Computed values

Q: What does hybrid DFT (HSE06) give for Sb on Sn's site in MgSnN2 [I-42d]?
A: The trap level Et − Ev (0/+) is 2.15 eV and the trap depth Ec − Et (0/+) is 0.03 eV.

Q: What does hybrid DFT (HSE06) give for the (011̄2) surface plane of Y₂CS [R3̄m] (outermost layer Y, subsurface CS, from the bulk band edges) (remark: The ionisation energy lies outside the usual range, so it may be wrong)?
A: The E_vac − E_VBM is 1.84 eV.